DFT results

r²SCAN run on orthorhombic Fe2ThSiC [Cmcm] finished: density ρ = 8.57 g/cm3, E_hull (compound itself excluded from the hull) = -34 meV per atom, atomization energy per atom = 5.94 eV atom⁻¹, N(E_F) = 0.14 per eV per atom
r²SCAN run on hexagonal Y4CaSi3O13 [P6_3] finished: density ρ = 4.45 g/cm3, E_hull (compound itself excluded from the hull) = -15 meV per atom, atomization energy per atom = 6.89 eV atom⁻¹
r2SCAN, at 300 K with vibrations run on antiperovskite InSc3C finished: V(300 K) from r2SCAN with phonon contributions = 18.93 Å3/atom
r2SCAN+rVV10 run on BaZn3Al2 [P6/mmm] finished: density ρ = 5.34 g/cm3, E_hull (compound itself excluded from the hull) = 113 meV per atom, atomization energy per atom = 2.62 eV atom⁻¹, N(E_F) = 0.30 per eV per atom
r²SCAN run on orthorhombic Ga3CuP2Se2(010) [Fmm2] finished: surface formation energy = 0.9 J/m²
GGA-PBEsol run on orthorhombic GaHf3O(010) [Cmcm] finished: surface formation energy = 1.7 J/m²
r²SCAN run on orthorhombic Li2SiS3 [Cmc2_1] finished: ε_∞ (r2SCAN) = 4.09
Meep, on r2SCAN+rVV10 run on hexagonal SnGaTi4 [P-6m2], gap: HSE06 finished: mask ΔBF between two pitches = 5.7 nm, contrast for dense lines and spaces on the mask = 95.2 %
anisotropic Eliashberg theory in PBEsol run on orthorhombic Cu2Sr3Si3 [Amm2] finished: superconducting transition temperature from anisotropic Eliashberg theory = 2.0 K
r²SCAN run on NaTa2Se4 [Imm2] finished: ΔE_f = -1.1 eV atom⁻¹
r²SCAN run on orthorhombic Ti2CaBaO6 [Pmm2] finished: density ρ = 4.95 g/cm3, E_hull (compound itself excluded from the hull) = 30 meV per atom, atomization energy per atom = 6.45 eV atom⁻¹
PBEsol, with the gap widened to HSE06's run on monoclinic InNaCl4 [C2/m] finished: electronic dielectric constant with a scissor shift to the HSE06 band gap = 2.8, total (electronic + ionic) dielectric constant with the gap shifted to that of HSE06 = 6.1
r2SCAN+U run on monoclinic V6CdCu9Rb2O26 [Pm] finished: B_0 = 97 GPa
r²SCAN run on monoclinic Cr2MnK2Se6 [C2/m] finished: highest Γ-point phonon frequency without LO–TO splitting = 283 cm⁻¹, strength of the most intense infrared absorption line normalised to the summed strength of all lines = 42 %, I_IR of the most intense line = 794 km/mol per formula unit, volume-normalized sum of all IR mode intensities = 6.93 km/mol per Å³, frequency ω of the phonon with the highest infrared intensity = 238 cm⁻¹
HSE run on tetragonal Ga2CuAsSe2 [I-4m2], temperature: 300 finished: c-axis lattice thermal conductivity at 300 K from the Boltzmann transport equation with HSE06 = 6.28 W m⁻¹ K⁻¹
DD-RSH-CAM with spin-orbit coupling run on tetragonal TlInTe2 [I4/mcm] finished: theoretical energy by which the lowest direct gap exceeds the band gap with the DD-RSH-CAM functional = 0.02 eV